First-principles data

## MnP-type NiSi [Pnma], (001) surface, 8.3 Å film
DFT (r2SCAN) results
electron work function: 4.50 eV
measured: NiSi (Pnma): work function 4.84 eV

## ScCu2InO4 [P-3m1], (11-20) surface, 6.4 Å film
WC results
conduction band minimum below the vacuum level: 3.71 eV

## sphalerite (zinc(II) sulfide), copper dopant on a zinc site (CuZn), doped with 25% copper
DFT (r2SCAN) results
a: 5.337 angstrom
⟨d⟩ from the doped site to its 4 NNs: 2.278 angstrom
atomic volume change ΔΩ/Ω_0: -2.881 %

## Cs2NF [Imm2], (100) surface, 5.6 Å film
DFT (r2SCAN) results
electron work function: 1.34 eV